First-principles data

Calculations on TiPt3CuAg in Pm with DFT (PBEsol) yield a calculated band gap of 0.00 eV.

With HSE06 hybrid DFT, we obtain for EuZn2Si2 in Fmmm a calculated band gap of 0.00 eV.